Computed values

B2GP-PLYP-D3(BJ)//ωB97X-D3(BJ) predicts that the gas-phase dissociative ionization e⁻ + MoCpH(CO)2 → MoH(CO)2⁺ + Cp + 2 e⁻ (remark: not checked against measurements; a ground state's spin is unsure) has a thermochemical threshold energy at 0 K of 12.19 eV.
r2SCAN-D4//ωB97X-D3(BJ) predicts that the dissociative (e,2e) reaction of gas-phase SnF4 leading to neutral SnF3 and the F⁺ ion (remark: not checked against measurements) has a thermochemical threshold energy at 0 K of 21.98 eV.
ωB97M-V//ωB97X-D3(BJ) gives the gas-phase dissociative electron attachment e⁻ + Te(tBu)F → Te(tBu) + F⁻ (remark: not checked against measurements) a thermochemical threshold energy at 0 K of 0.28 eV.
r2SCAN-D4//ωB97X-D3(BJ) predicts that the gas-phase dissociative ionization e⁻ + Et2S → CH3CH2SCH2 + CH3⁺ + 2 e⁻ (parent molecule: diethyl sulfide) (remark: not checked against measurements) has a thermochemical threshold energy at 0 K of 13.23 eV.
ωB97M-V//ωB97X-D3(BJ) predicts that the gas-phase dissociative ionization e⁻ + IrH2F → IrHF⁺ + H + 2 e⁻ (remark: not checked against measurements) has a thermochemical threshold energy at 0 K of 12.48 eV.
PBE0-D3(BJ)//ωB97X-D3(BJ) predicts that the dissociative (e,2e) reaction of gas-phase ZrCl(OH)3 leading to neutral Zr(OH)3 and the Cl⁺ ion (remark: not checked against measurements) has a thermochemical threshold energy at 0 K of 18.07 eV.
ωB97M-V//ωB97X-D3(BJ) gives dissociative electron capture by gaseous CCl2BrI to give CClBrI + Cl⁻ (remark: not checked against measurements) a thermochemical threshold energy at 0 K of -0.68 eV.
r2SCAN-D4//ωB97X-D3(BJ) gives dissociative electron capture by gaseous TiCl2Br to give TiClBr + Cl⁻ (remark: not checked against measurements) a thermochemical threshold energy at 0 K of 1.10 eV.
ωB97M-V//ωB97X-D3(BJ) predicts that the gas-phase dissociative electron attachment e⁻ + ZnMe(OAc) → ZnMe + OAc⁻ (remark: not checked against measurements) has a thermochemical threshold energy at 0 K of 1.39 eV.
ωB97M-V//ωB97X-D3(BJ) gives the PF3⁺ + Fe(PF3) + 2e⁻ fragmentation channel of gas-phase Fe(PF3)2 under electron impact (remark: not checked against measurements; a ground state's spin is unsure) a thermochemical threshold energy at 0 K of 12.46 eV.
B2GP-PLYP-D3(BJ)//ωB97X-D3(BJ) gives the gas-phase dissociative ionization e⁻ + SeHF → SeF⁺ + H + 2 e⁻ (remark: not checked against measurements) a thermochemical threshold energy at 0 K of 12.71 eV.
ωB97M-V//ωB97X-D3(BJ) gives the gas-phase dissociative electron attachment e⁻ + InMe3(PH3) → InMe2(PH3) + CH3⁻ (remark: not checked against measurements) a thermochemical threshold energy at 0 K of 2.76 eV.
ωB97M-V//ωB97X-D3(BJ) predicts that the gas-phase ion-pair formation e⁻ + SiMe2Br2 → SiMe2Br⁺ + Br⁻ + e⁻ (remark: not checked against measurements) has a thermochemical threshold energy at 0 K of 7.49 eV.
r2SCAN-D4//ωB97X-D3(BJ) predicts that the H-loss channel forming SnI⁻ in DEA to gaseous SnHI (remark: not checked against measurements) has a thermochemical threshold energy at 0 K of 0.83 eV.
PBE0-D3(BJ)//ωB97X-D3(BJ) gives the Cl-loss channel forming IrH2⁻ in DEA to gaseous IrH2Cl (remark: not checked against measurements; a ground state's spin is unsure) a thermochemical threshold energy at 0 K of 2.60 eV.
B2GP-PLYP-D3(BJ)//ωB97X-D3(BJ) predicts that the gas-phase dissociative ionization e⁻ + ClO2F → ClOF + O⁺ + 2 e⁻ (remark: not checked against measurements) has a thermochemical threshold energy at 0 K of 16.61 eV.